1. CuNi₅ (Cm): MACE-MPA-0 (machine-learned potential) heat of formation 0.03 eV atom⁻¹